Simulation summary

Task: estimate the LDA (VWN) result for Mn₂CuIn (F4̄3m).
Answer: D(E) averaged from about 0.2 eV below to about 0.2 eV above E_F 0.617 states/eV per atom, mean Fermi speed 2.565 10⁵ m/s, spin polarisation near the Fermi level -23.13 % and largest on-site spin moment 3.056 Bohr magnetons

Task: estimate the MACE-MPA-0 (machine-learned potential) result for Sr₂Au₃Ag₄ (Fmmm) (-1.5% uniaxial strain parallel to [001]).
Answer: V/N 22.3 Å^3/atom

Task: estimate the rVV10 result for C3H5Br5NNb (Pna21).
Answer: min. optical phonon freq. at Γ (imag. as negative) 14.73 cm-1

Q: What does PET-MAD-S 1.6 (machine-learned potential) give for ScWN₃ (Pmc2₁)?
A: The min. optical phonon freq. at Γ (imag. as negative) is 91.17 cm-1.